Computed values

Calculations on an isolated pair of neutral B atoms (lowest electronic state found, spin-unrestricted) with scalar-relativistic r2SCAN yield an expectation value of S² (1.2 Å apart) of 6.00 and an expectation value of S² (1.3 Å apart) of 6.00.
Calculations on an isolated neutral B–Co atom pair (lowest unrestricted SCF solution located) with scalar-relativistic r2SCAN yield an expectation value of S² (1.4 Å apart) of 2.05.